DFT results

- low-density amorphous structure of InGaZnO4 at 5.53 grams per cubic centimetre, O atom (bonded to 1 In, 1 Ga and 1 Zn at 1.85 to 2.06 Å), sample 4, generated by quenching, no defect introduced: r2SCAN with semicore states (remark: such values missed their lab check; a learned potential made the glass) ¹⁷O quadrupole coupling C_Q (eQV_zz/h) 4.86 MHz